Computed values

| Compound | Space group | System | Method | Resistivity due to electron-phonon scattering at 300 K [micro-ohm cm] | Conduction-electron mean free path at 300 K calculated with r2SCAN plus any correction for spin-orbit interaction [nm] |
|---|---|---|---|---|---|
| Rh3In3Ge4 | Im-3m | spin-orbit: if heavy | phonons alone in r2SCAN, at 300 K | 33.91 | 8.0 |